First-principles data

Within G0W0+BSE, TiGeO₄ [I-4] (with the lattice vectors of SiGeO₄) is found to have a 50th-percentile optical transition energy of 9.203 eV.